First-principles data

* Be2HgZnSe4 (Cm): HSE06 computed band gap E_g 2.06 eV
* SbSeCl (Cmc2_1): r2SCAN+D3(BJ) computed band gap E_g 1.14 eV
* W2CoCu (Pmm2): HSE06 computed band gap E_g 0.00 eV
* Fe6Al3VSi2 (Cmmm), uniaxial strain ε = -0.8% along [001]: HISS computed band gap E_g 0.00 eV
* BaCu2GaGe (I-4m2): LDA+SOC computed band gap E_g 0.00 eV
* MgHg3S2Te2 (R3m): HISS computed band gap E_g 0.23 eV
* Nb2CSe2 (C2/m): HSE06+D3(BJ) computed band gap E_g 0.00 eV
* Cd2HgZnSe4 (Cm), +0.8% biaxial strain parallel to (001): PBEsol (remark: doubtful: the gap is so narrow that the bands may be crossed or inverted) computed band gap E_g 0.12 eV
* SrCaLi2P2 (P-3m1): M05-2X computed band gap E_g 3.96 eV
* ordered Sc0.75In0.25N (Pm-3m), at 6 GPa: evGW@r2SCAN computed band gap E_g 1.17 eV
* HgZn5S4Te2 (Cm): HSE06 computed band gap E_g 1.46 eV
* K2PdCl3Br (Amm2): LC-ωPBE+SOC computed band gap E_g 8.27 eV
* InGaAl2P2Sb2 (P2), -1.2% biaxial strain parallel to (001): TASK computed band gap E_g 1.21 eV
* MgPb2I6 (C2/m), +3% uniaxial deformation along [010], cell otherwise fixed: optB88-vdW computed band gap E_g 2.49 eV
* ordered Sn0.5Ge0.5 (P-6m2), uniaxial strain ε = -0.75% along [0001]: MS0 computed band gap E_g 0.00 eV
* ordered Zn0.5Cd0.5Te (Cm): revPBE0 computed band gap E_g 2.38 eV